First-principles data

[r2SCAN on HSE06 geometries] zinc-blende BN, substitutional Mg on the B site, charge 0, spin 1/2, about C3v symmetry, nucleus: B with 4 N at 1.55 to 1.57 Å, 2.74 Å from the atom with the most spin, mean of 3 alike (remark: in a test radical the isotropic part was over 25% off the all-electron value): ¹¹B Fermi contact term A_iso = -4.98 MHz, ¹¹B anisotropic hyperfine constant b (A∥ = a + 2b) = 0.45 MHz
[r2SCAN on HSE06 geometries] beta-Si3N4, Si-B pair (Si_N–B_Si), charge +1, spin 1/2, on the N site with 3 Si at a mean 1.73 Å, about C1 symmetry, nucleus: B with 3 N at 1.51 to 1.55 Å and 1 Si at 2.17 Å, part of the defect, 2.17 Å from the atom with the most spin (remark: in a test radical the isotropic part was over 25% off the all-electron value): ¹¹B Fermi contact term A_iso = 2.30 MHz, ¹¹B anisotropic hyperfine constant b (A∥ = a + 2b) = 10.5 MHz
[DD-PBE0 on HSE06 geometries] zinc-blende GaAs (space group F-43m, cubic), vacancy-B pair (V_Ga–B_Ga), charge -2, spin 1/2, about Cs symmetry, nucleus: B with 4 As at 2.13 to 2.16 Å, part of the defect, 2.13 Å from the atom with the most spin: ¹¹B Fermi contact term A_iso = -6.41 MHz, ¹¹B anisotropic hyperfine constant b (A∥ = a + 2b) = 1.15 MHz, e²qQ/h for ¹¹B = 0.20 MHz, spin-up minus spin-down electron count in the atom's Voronoi cell = 0.014 electrons
[PBEsol on HSE06 geometries] 3C-SiC (space group F-43m), B on Si's site next to B on Si's site, 3C polytype, charge -1, spin 1/2, about Cs symmetry, nucleus: B with 4 C at 1.67 to 1.79 Å, part of the defect, 1.67 Å from the atom with the most spin: ¹¹B Fermi contact term A_iso = -13.4 MHz, ¹¹B anisotropic hyperfine constant b (A∥ = a + 2b) = 1.23 MHz, e²qQ/h for ¹¹B = -0.59 MHz, spin-up minus spin-down electron count in the atom's Voronoi cell = 0.003 electrons
[DFT-HSE06] 2H-AlN, C-B pair (C_N–B_Al), charge 0, spin 1/2, about C1 symmetry, nucleus: B with 1 C at 1.65 Å and 3 N at 1.66 to 1.69 Å, part of the defect, 1.65 Å from the atom with the most spin (remark: in a test radical the isotropic part was over 25% off the all-electron value): ¹¹B Fermi contact term A_iso = -20.1 MHz, ¹¹B anisotropic hyperfine constant b (A∥ = a + 2b) = 1.35 MHz
[DFT-HSE06] C (space group Fd-3m, cubic), Be-B pair (Be_C–B_C), charge 0, spin 1/2, about Cs symmetry, nucleus: B with 3 C at 1.53 to 1.54 Å and 1 Be at 2.03 Å, part of the defect, 2.82 Å from the atom with the most spin (remark: probably depends on the cell's size; in a test radical the isotropic part was over 25% off the all-electron value): ¹¹B Fermi contact term A_iso = -3.06 MHz, ¹¹B anisotropic hyperfine constant b (A∥ = a + 2b) = 1.42 MHz